Computed values

* tetragonal Ta$_5$Mn$_3$ [P4/mmm], uniaxially strained by +2.25% along [001], zero transverse strain: GGA-PBEsol mean density of states in a window of roughly ±0.2 eV centred on E$_F$ 0.380 states/eV per atom, strain-induced change in total energy 8.371 meV atom⁻¹, uniaxial tensile stress (negative in compression) 8.172 GPa
* tetragonal Mn$_3$Au$_5$ [P4/mmm]: r²SCAN mean density of states in a window of roughly ±0.2 eV centred on E$_F$ 0.317 states/eV per atom, degree of spin polarisation around E$_F$ -13.29 %, maximum local spin moment 4.146 μB
* Fe2MnPd [Fm-3m], at 5 GPa: PBEsol+SOC mean density of states in a window of roughly ±0.2 eV centred on E$_F$ 1.505 states/eV per atom, maximum local spin moment 2.557 μB, maximum on-site orbital magnetic moment (absolute value) 0.052 μB
* hexagonal Ta$_4$Ir$_3$ [P6/mmm], at the lattice parameters of Ta$_4$Co$_3$: HSE mean density of states in a window of roughly ±0.2 eV centred on E$_F$ 0.456 states/eV per atom